First-principles data

r2SCAN-D4//ωB97X-D3(BJ) gives the gas-phase ion-pair formation e⁻ + Sc(NH2)(OiPr)2 → Sc(NH2)(OiPr)⁺ + OiPr⁻ + e⁻ (remark: not checked against measurements) an Eth (thermochemical, 0 K) of 8.72 eV.